WC predicts that MgPb2ZnTe4 (I-4) (remark: doubtful: it includes the strain energy of another functional's geometry) has an energy of formation of -0.32 eV/atom.
r2SCAN gives Sn4GeTe5 (I4/mmm) an energy of formation of -0.20 eV/atom.
revTPSS gives ZrSiC2 (P3m1) (remark: doubtful: it includes the strain energy of another functional's geometry) an energy of formation of -0.09 eV/atom.
PBEsol predicts that BaRuN3 (Cmcm) has an energy of formation of -0.37 eV/atom.
r2SCAN predicts that Ge2Nb2O7 (C2/m) has an energy of formation of -2.16 eV/atom.
HSE06 gives Ti3WCo2Ge3 (Amm2) an energy of formation of -0.42 eV/atom.
r2SCAN+D3(BJ) gives NaHSe (P4/nmm) an energy of formation of -0.69 eV/atom. When NaHSe (II, R-3m) is measured, the formation enthalpy is -27.8 kcal/mol.
SevenNet-l3i5 (machine-learned potential) predicts that Mg3HgSe4 (Pmm2) has an energy of formation of -0.97 eV/atom.